formula; theory; remark; result
melt-quenched amorphous Ge-Te-Se-S (24 at.% Te, 18 at.% Se and 14 at.% S, balance Ge); r2SCAN with HSE06's shift; "a learned potential made the glass; this method failed a lab check: Tauc gap, between like materials"; calculated band gap energy by the Tauc method 0.797 eV
melt-quenched amorphous AlHfON (34 at.% Al, 8.5 at.% Hf, 36.2 at.% O and 21.3 at.% N); r2SCAN+rVV10; a learned potential made the glass; "density (d) 4.906 g/cm3; modulus of elasticity 186 GPa; average coordination number of the cations 4.63; average nearest-neighbor bond length 1.913 Å; formation energy E_f -2.56 eV/atom"
melt-quenched amorphous hafnium scandium oxide (Hf0.92Sc0.08O1.96); r2SCAN+rVV10; a learned potential made the glass; "density (d) 9.237 g/cm3; modulus of elasticity 147 GPa; average coordination number of the cations 6.43; average nearest-neighbor bond length 2.106 Å; formation energy E_f -3.74 eV/atom"
melt-quenched amorphous Ti-Si-O (cation ratio Ti:Si = 61:39); DFT (r2SCAN); a learned potential made the glass; static dielectric constant ε0 12.6
melt-quenched amorphous lanthanum tellurium oxide (La0.31Te0.69O1.845); r2SCAN with HSE06's shift; a learned potential made the glass; "calculated band gap energy by the Tauc method 3.83 eV; optical constant n at 633 nm 2.061"
melt-quenched amorphous Se-Ge-Ga-In (30 at.% Ge, 16 at.% Ga and 15 at.% In, balance Se); r2SCAN with HSE06's shift; "a learned potential made the glass; this method failed a lab check: Tauc gap, between like materials"; calculated band gap energy by the Tauc method 0.522 eV
amorphous Si94La6 oxide; r2SCAN with HSE06's shift; a learned potential made the glass; optical constant n at 633 nm 1.475
amorphous Ge32S68; r2SCAN with HSE06's shift; "a learned potential made the glass; this method failed a lab check: Tauc gap, between like materials"; calculated band gap energy by the Tauc method 2.35 eV
amorphous Ge8Se92; r2SCAN with HSE06's shift; a learned potential made the glass; optical constant n at 1550 nm 2.578
melt-quenched amorphous titanium niobium oxide (Ti0.72Nb0.28O2.14); r2SCAN+rVV10; a learned potential made the glass; "density (d) 4.088 g/cm3; modulus of elasticity 102 GPa; average coordination number of the cations 5.58; average nearest-neighbor bond length 1.941 Å; formation energy E_f -3.14 eV/atom"
amorphous In57Hf25Al18 oxide; r2SCAN+rVV10; a learned potential made the glass; "density (d) 6.912 g/cm3; modulus of elasticity 115 GPa; average coordination number of the cations 5.53; average nearest-neighbor bond length 2.084 Å; formation energy E_f -2.56 eV/atom"
melt-quenched amorphous silicon phosphorus oxide (Si0.75P0.25O2.125); r2SCAN with HSE06's shift; a learned potential made the glass; "calculated band gap energy by the Tauc method 7.96 eV; optical constant n at 633 nm 1.470"
melt-quenched amorphous aluminum zirconium lanthanum oxide (Al0.37Zr0.35La0.28O1.675); DFT (r2SCAN); a learned potential made the glass; static dielectric constant ε0 19.2
amorphous Zr64Ti36 oxide; r2SCAN with HSE06's shift; a learned potential made the glass; "calculated band gap energy by the Tauc method 4.32 eV; optical constant n at 633 nm 2.266"
amorphous In70Mg20Sn10 oxide; r2SCAN+rVV10; a learned potential made the glass; "density (d) 6.220 g/cm3; modulus of elasticity 110 GPa; average coordination number of the cations 5.43; average nearest-neighbor bond length 2.123 Å; formation energy E_f -1.95 eV/atom"
melt-quenched amorphous zirconium tantalum hafnium oxide (Zr0.43Ta0.34Hf0.23O2.17); r2SCAN+rVV10; a learned potential made the glass; "density (d) 7.179 g/cm3; modulus of elasticity 121 GPa; average coordination number of the cations 6.25; average nearest-neighbor bond length 2.080 Å; formation energy E_f -3.44 eV/atom"
melt-quenched amorphous Ge-Te-As-Sn (31 at.% Te, 20 at.% As and 8 at.% Sn, balance Ge); r2SCAN with HSE06's shift; a learned potential made the glass; optical constant n at 1550 nm 5.024
melt-quenched amorphous aluminum hafnium silicon oxide (Al0.4Hf0.36Si0.24O1.8); DFT (r2SCAN); a learned potential made the glass; static dielectric constant ε0 10.4
melt-quenched amorphous hafnium aluminum tantalum zirconium oxide (Hf0.71Al0.16Ta0.08Zr0.05O1.96); r2SCAN+rVV10; a learned potential made the glass; "density (d) 8.434 g/cm3; modulus of elasticity 147 GPa; average coordination number of the cations 6.11; average nearest-neighbor bond length 2.063 Å; formation energy E_f -3.59 eV/atom"
melt-quenched amorphous Te-Sb-Se-Ge (25 at.% Sb, 21 at.% Se and 17 at.% Ge, balance Te); r2SCAN with HSE06's shift; "a learned potential made the glass; this method failed a lab check: Tauc gap, between like materials"; calculated band gap energy by the Tauc method 0.801 eV
melt-quenched amorphous indium silicon tin oxide (In0.74Si0.15Sn0.11O1.63); r2SCAN with HSE06's shift; a learned potential made the glass; optical constant n at 633 nm 2.022
melt-quenched amorphous Ni-Zr-N (32 at.% Zr and 9 at.% N, balance Ni); DFT (r2SCAN); a learned potential made the glass; "density (d) 7.841 g/cm3; average coordination number 11.1; average nearest-neighbor bond length 2.660 Å; formation energy E_f -0.488 eV/atom"
melt-quenched amorphous zinc gallium tin oxide (Zn0.8Ga0.14Sn0.06O1.13); r2SCAN+rVV10; a learned potential made the glass; "density (d) 5.594 g/cm3; modulus of elasticity 97.4 GPa; average coordination number of the cations 4.28; average nearest-neighbor bond length 1.973 Å; formation energy E_f -1.64 eV/atom"
melt-quenched amorphous Te-Ge-Se (30 at.% Ge and 15 at.% Se, balance Te); r2SCAN with HSE06's shift; "a learned potential made the glass; this method failed a lab check: Tauc gap, between like materials"; calculated band gap energy by the Tauc method 0.722 eV